Simulation summary

At the r2SCAN meta-GGA level, interstitial hydrogen in low-density amorphous InGaZnO₄ (4.75 g/cm³) (q = +1, hydroxyl site: O coordinated by Zn (2.05 Å), Zn (2.24 Å), In (2.26 Å), next O 2.66 Å away from H) (remark: a learned potential made the glass; this method's wavenumbers just missed their lab check) shows a harmonic O-H stretch wavenumber of 3753 cm-1, a O-H bond length of 0.967 Å and a Bader charge of H of 0.58 e.